DFT results

compound  case  method  result
baddeleyite-type TaNO  (001) surface plane, 5.1 Å film  HSE06@PBE  CBM depth below vacuum 4.1 eV
1T-HfSe2  sheet, 4 layers  DFT (r2SCAN)  ionization potential (IP) 5.8 eV